According to GGA-PBEsol, YAgPb (P63/mmc) has a second-order elastic constant C33 of 76.57 GPa, a second-order elastic constant C44 of 37.66 GPa, a ν_VRH of 0.291, a longitudinal acoustic velocity (polycrystalline average) of 3.536 km s⁻¹, a transverse sound velocity vt of the polycrystalline aggregate of 1.918 km s⁻¹ and a Debye temperature from elastic constants of 221.4 K.
At the DFT-LDA level, NbTaB4 (P6/mmm, hexagonal) (remark: doubtful) shows an electronic density of states near the Fermi level (within about 0.4 eV) of 0.320 states/eV per atom.
At the SevenNet-l3i5 (machine-learned potential) level, ZnLuGe (P63/mmc, hexagonal) shows a lowest ω_opt(Γ) (< 0 if imaginary) of -82.40 cm^-1.
According to DFT-LDA, Co5Pd4 (I4/mmm, tetragonal) (ferromagnetic configuration) has an electronic density of states near the Fermi level (within about 0.2 eV) of 0.961 states/eV per atom, a spin polarization around the Fermi energy of -68.27 % and a highest spin moment of any atom of 1.802 Bohr magnetons.
At the r²SCAN level, Sn3Ge2Si3 (P3m1) shows an electronic density of states near the Fermi level (within about 0.2 eV) of 0.146 states/eV per atom.
According to mBEEF, MoTi4CN2 (P-6m2, hexagonal) has an electronic density of states near the Fermi level (within about 0.2 eV) of 0.531 states/eV per atom.
According to r²SCAN, Mg2SbN3 (C2/c, monoclinic) has an electron effective mass m* of 0.23 m_0.
At the r²SCAN level, AuGe4 (Ccce) (+2.4% biaxial strain in the (010) plane) shows a volume per atom of 19.4 Å3/atom.